Calculated properties

Formula  Symmetry  Case  Functional  Volume per atom [Å³ per atom]
ordered In0.25Ga0.75Sb0.5As0.5  No. 160  -  DFT-PBEsol  27.0
Pb3SrO4  No. 65  -  HISS  17.4
ordered Sn0.25Si0.75  No. 8  -1.5% (001) biaxial strain  DFT-r2SCAN  22.9
Ga2Al4AsSb5  P3m1  -  DFT-PBEsol  27.9